First-principles data

RbIrS2 (P63/mmc) / DFT-r2SCAN / density: 6.738 g/cm³ / mean distance to the nearest neighbour: 2.619 Å / lattice constant a: 3.726 Å / lattice constant c: 14.01 Å / mean distance from the Rb site to its 6 nearest neighbours: 3.220 Å
WMo2Ni (R-3m) / DFT-r2SCAN / density: 12.25 g/cm³ / mean distance to the nearest neighbour: 2.667 Å / lattice constant a: 2.712 Å / lattice constant c: 27.75 Å / mean distance from the W site to its 12 nearest neighbours: 2.824 Å